BLYP run on Mg5ZnSe3Te3 (P3m1), -1.5% biaxial strain in the (11-20) plane finished: electron effective mass = 0.17 electron masses
DFT-PBEsol run on chalcopyrite ZnSiAs2 (I-42d), +3.6% uniaxial strain along [001], other dimensions held finished: electron effective mass = 0.06 electron masses
DFT-r2SCAN run on CdLi2SiTe4 (P1) finished: electron effective mass = 0.95 electron masses
DFT-r2SCAN run on InCs2Cl5 (P4/mmm), uniaxially strained by -1% along [100] finished: electron effective mass = 0.65 electron masses
DFT-r2SCAN run on Ca4K4AsP3 (P-1) finished: electron effective mass = 0.31 electron masses
r2SCAN+D3(BJ) run on GeBiSe3 (R-3) finished: electron effective mass = 0.14 electron masses
DFT-r2SCAN run on Al3PO7 (R3m) finished: electron effective mass = 0.44 electron masses
DFT-r2SCAN run on ScAuSe2 (P3m1) finished: electron effective mass = 0.21 electron masses
DFT (LDA) run on YAgS2 (R3m) finished: electron effective mass = 0.59 electron masses
DFT-HSE06 run on BeSnPAs (I212121) finished: electron effective mass = 0.30 electron masses
TPSS run on Pb4CdS4Se (R3m), at the lattice parameters of MgPb4S4Se finished: electron effective mass = 0.24 electron masses
PBEsol+D3 run on N (P6_3/mmc), ε_biax = +1% in the (0001) plane finished: electron effective mass = 1.83 electron masses
DFT (LDA) run on C4H4GaI3N2 (P-1), ε_biax = +0.8% in the (001) plane finished: electron effective mass = 4.96 electron masses
rVV10 run on CH7P7O4 (Pc), external pressure of 4.5 GPa (remark: doubtful) finished: electron effective mass = 1.70 electron masses
DFT-PBEsol run on RaAs2O6 (P-31m) finished: electron effective mass = 0.40 electron masses
MS-B86bl run on ZnKRbSe (F-43m) finished: electron effective mass = 0.49 electron masses
GLLB-SC run on Sc2In2Al3N7 (Cm) finished: electron effective mass = 0.92 electron masses
DFT-PBEsol run on Ti2Si3C5 (I-4m2) (remark: doubtful: the gap is so narrow that the bands may be inverted) finished: electron effective mass = 0.39 electron masses
MS-B86bl run on C3H5AuClN (P2_1/m) finished: electron effective mass = 2.39 electron masses
rVV10 run on C10H14O4Pt (P-1), at 1.5 GPa finished: electron effective mass = 2.58 electron masses
r2SCAN+D3(BJ) run on C6H5BrN2 (P-1) (remark: doubtful) finished: electron effective mass = 6.82 electron masses
DFT-r2SCAN run on CuNaBrI (P3m1) finished: electron effective mass = 0.25 electron masses
HSE06+D3(BJ) run on C6H6N2OTe2 (P21) (remark: doubtful) finished: electron effective mass = 7.04 electron masses
DFT-PBEsol run on CdCN2 (R-3m), under biaxial strain of -2.4% in the (0001) plane, other dimensions fixed finished: electron effective mass = 0.72 electron masses